Calculated properties

r2SCAN meta-GGA predicts that LaAs₃O₉ (space group C222₁) has a valence-band separation E_v1 − E_v2 of 0.00 eV.